Computed values

Crystal, Symmetry, Method, Formation energy from the elements [eV atom⁻¹]
LiScGe, "P4/nmm, #129", r²SCAN, -0.69